Simulation summary

At the G0W0 from r²SCAN, with the vacuum from r²SCAN level, the (0001) facet of Ba₃As₂O₈ (No. 166) shows an E_vac − E_CBM (G_0W_0) of -0.91 eV and a G0W0 ionization potential of the most stable surface of 6.42 eV.
At the DFT (r2SCAN) level, the (011) facet of CsGeTaS₅ (No. 2) (remark: on (011), next to S and Ta) shows a r2SCAN dissociative adsorption energy of H₂ (adjacent fragments) of 1.22 eV.
At the DFT (r2SCAN) level, AgNiLa (No. 62) shows a density of 8.17 g/cm3, an energy relative to the most stable decomposition products of 52 meV atom⁻¹, a cohesive energy Ec of 4.06 eV/atom and an electronic density of states at the Fermi level N(EF) of 0.52 per eV per atom.
According to hybrid DFT (HSE06), Y₃Gd₅O₁₂ (No. 24) has a calculated smallest direct gap of 5.33 eV.
At the DFT (r2SCAN) level, HfZr4N4 (I4/m) shows a Wulff shape elongation of 1, a particle flatness (Wulff model) of 1.09, a proportion of the equilibrium particle surface occupied by the dominant facet type of 61 %, a ⟨γ⟩_Wulff of 1.677 J/m^2, a formation energy ΔEf for a 5 nm crystallite of -1.540 eV/atom and a degree of sphericity of the equilibrium crystal habit of 0.83.
At the DFT (r2SCAN) level, the (011̄8) facet of Ni₈Ta₅ (No. 166) (ISPIN = 1) shows a specific surface energy of 2.5 J/m^2.
According to hybrid DFT (HSE06), Zn₁₅CaSi₈O₄₀ (No. 1) has a calculated VBM–CBM gap of 4.4 eV.
At the DFT (r2SCAN) level, a dilute Cu solute in Zr4CN3 (R-3m) shows a Cu solution enthalpy of 1.75 eV, a Cu solution enthalpy at saturation of 1.75 eV, a lattice volume change per dissolved copper atom of -1.1 Å^3 and an excess of the dissolution enthalpy at saturation over its element-referenced value of 0.00 eV.
At the r²SCAN+rVV10 level, Ca₄S₃ (No. 166) shows a mean atomic volume of 26 Å³ per atom.
According to G0W0 from r²SCAN, K₂Se₃ (No. 36) (start: r²SCAN) has a minimum direct G0W0 band gap (r2SCAN starting point) of 2.08 eV and a r2SCAN-based G0W0 direct–fundamental gap difference of 0.08 eV.
According to DFT (r2SCAN), AuSeO₃ (No. 2) has a mean atomic volume of 16 Å³ per atom.
At the DFT (r2SCAN) level, interstitial Cl in Zr4N5 (C2/m) shows a binding energy (BE) of one additional Cl atom of -0.46 eV, a volume change on inserting one Cl atom of 10.8 Å^3 and a change in total cell magnetisation on addition of one chlorine atom of 0.00 μ_B.